{"formula": "OH-terminated Cu₂O(100) (5.6 bridging groups per nm², a model for native Cu oxide) relative to OH-terminated amorphous SiO₂ (4.1 groups per nm²)", "case": "initial uptake of dichlorobis(cyclopentadienyl)hafnium with no inhibitor, precursor at 10 Pa", "xc": "transition-state theory on HSE06-D3(BJ)//r2SCAN+rVV10 (no better than guessing on published processes)", "remark": "r2SCAN+rVV10 missed its lab check on sticking probabilities; first steps on ideal surfaces, not a film's selectivity; one patch of a glass that a learned potential made; the limits are for a further step that takes 1 s or no time; the reference surface relaxed to a lower form; the slab has a lower form; this approach missed its lab check on selectivity; uptake on SiO2 may be too low", "lower-bound log₁₀ uptake-rate ratio, oxidised Cu/SiO₂, at 150 °C": 0.0, "upper estimate of the log10 relative uptake rate, surface-oxidized Cu versus SiO₂, at 150 °C": 1.8}
{"formula": "gas-phase ligand exchange Si(CH3)3(N(CH3)2) + BH3 → SiH(CH3)3 + BH2N(CH3)2", "xc": "transition-state theory with Eckart tunneling on r2SCAN-D4//ωB97X-D3(BJ)", "remark": "not checked against measurements; overstated, as the saddle lies below the reactants", "log₁₀ of the second-order rate constant (cm³ molecule⁻¹ s⁻¹) in the infinite-pressure limit at 100 °C": -9.5, "log₁₀ of the second-order rate constant (cm³ molecule⁻¹ s⁻¹) in the infinite-pressure limit at 200 °C": -10.3, "log₁₀ of the second-order rate constant (cm³ molecule⁻¹ s⁻¹) in the infinite-pressure limit at 300 °C": -11.0, "log₁₀ of the second-order rate constant (cm³ molecule⁻¹ s⁻¹) in the infinite-pressure limit at 400 °C": -11.5}
{"formula": "gas-phase reaction [LaBr3]2 → 2 LaBr3", "xc": "PBE0-D3(BJ)", "remark": "not checked against measurements", "dissociation enthalpy at 298 K [kJ mol⁻¹]": 188.8, "ΔS_rxn at 298 K and 1 bar [J/(mol K)]": 176}
{"formula": "clean (010)-oriented NiSi surface (Pnma convention, b shorter than a and c)", "case": "surface Ni atom (bonded to 5 Si, and to Cl of the adsorbate; level with the adsorbate-free surface's top heavy atom) beside intact adsorbed MoCl5, coverage 0.89 per nm²", "xc": "PBEsol ΔSCF on r2SCAN+rVV10 geometries", "remark": "its lab check passed, but had no case like this; the thin slab distorts; the surface is metastable, as it has a lower form; partly dissociated, with a bond stretched by over 18%; its calibration, in a metal, may not carry over; at best metastable, as a reacted form is lower", "Ni 2p3/2 core-level binding energy relative to EF (calibrated against one experimental peak) [eV]": 852.61}